Compound & Space group & Case & Theory & Remark & Result \\
\hline
Hf3N & R-3m & (10-11) surface & r2SCAN meta-GGA & - & work function Φ 3.59 eV \\
Hf₄N₂₀Zr₁₅ & P3̄m1 & (0001)-oriented surface & r2SCAN meta-GGA & - & γ_surf 0.22 J/m2 \\
Ag₂BaSe₄Si & I222 & - & an optimally tuned hybrid (PBE-based) & - & tuned fraction of short-range exact exchange 33.4 %; Wannier spread Ω of the orbital used for tuning 2.71 Å² \\
CaFe2O4-type BaLa₂O₄ & - & - & HSE06 hybrid DFT & - & net magnetic moment μ 0.00 μ_B/atom \\
Cd3AsI3 & Cmc21 & - & r2SCAN+rVV10 & - & bulk elastic modulus 20 GPa \\
AsLa₂O₂ & P4₂/mnm & spin polarisation off & r2SCAN meta-GGA & - & theoretical density 5.57 g/cm3; cohesive energy per atom 6.22 eV per atom \\
As₂I₉Sb & P1 & - & r2SCAN+rVV10 & - & bulk elastic modulus 11 GPa \\
CuZnTaTe4 & I222 & (001) surface & r2SCAN+rVV10 & - & VBM depth below vacuum 5.35 eV \\
HfZrO4 & I41/a & - & r2SCAN meta-GGA & - & volume per atom 11.2 Å^3/atom \\
CrHfMnO₇ & P3̄ & - & r2SCAN+U+rVV10 & - & shear modulus of elasticity 44 GPa; modulus of elasticity in tension 107 GPa \\
Sc4Zr8N15 & C2/m & - & r2SCAN meta-GGA & - & E_form -1.82 eV per atom \\
Ag₂LiO₄V & I4̄2m & - & r2SCAN meta-GGA & - & net magnetic moment μ 0.00 μ_B/atom \\
Mg₁₈O₂₃Ti₆ & Pmmm & - & r2SCAN meta-GGA & - & volume per atom 9.6 Å^3/atom \\
Cu₂MoO₄ & P4/nbm & - & HSE06 hybrid DFT & - & net magnetic moment μ 0.00 μ_B/atom \\
ordered TiSe₁.₅S₁.₅ & Pm & (103̄)-oriented surface & r2SCAN meta-GGA & - & γ_surf 0.08 J/m2 \\
Os₃Re & P6₃/mmc & dilute Cu impurity & r2SCAN meta-GGA & - & ΔH_sol(Cu) 1.17 eV; copper solution energy E_sol at saturation 1.17 eV; ΔV per Cu atom -1.7 Å^3; change in heat of solution ΔH_sol on going from the elemental reference to saturation 0.00 eV \\
LiNi₈Si₈Te₈ & R3̄m & - & r2SCAN meta-GGA & - & net magnetic moment μ 0.00 μ_B/atom \\
InSbSe & P3m1 & - & HSE06 with spin-orbit coupling & - & calculated bandgap 0.26 eV \\
PtIn32Sb31 & Cm & - & RPBE & relaxed again to a volume 9% larger than its try's & energy of carbon adsorption with the revised Perdew–Burke–Ernzerhof (RPBE) functional 3.96 eV \\
Ba₂Ga₁₀Ir₂La₅Sr & R3̄m & - & r2SCAN+rVV10 & - & surface energy weighted by Wulff facet area fractions 0.74 J/m2; proportion of the equilibrium particle surface occupied by the dominant facet type 54 %; equilibrium morphology flatness 2.42; elongation of the Wulff polyhedron 1; sphericity of the Wulff shape 0.80; nanoparticle formation energy (size 5 nm) -0.493 eV per atom \\
AlBa₂NbO₆ & P6₃mc & fluorine at an interstitial site & the study of a defect (r2SCAN, against HSE06's band edges) & - & E_form (mid-gap Fermi level, growth conditions favoring the defect) 3.56 eV; mid-gap formation enthalpy ΔH_f of the F interstitial (Δμ_F = 0 relative to the element) -0.36 eV \\
In₂S₄Sr & Fddd & - & r2SCAN meta-GGA & - & bulk elastic modulus 38 GPa \\
Mo₆NbS₈ & P1̄ & - & r2SCAN meta-GGA & the magnetic order is undecided & net magnetic moment μ 0.07 μ_B/atom \\
Cs₂FH₅RbY & I4mm & - & r2SCAN meta-GGA & - & theoretical density 3.29 g/cm3; cohesive energy per atom 2.80 eV per atom \\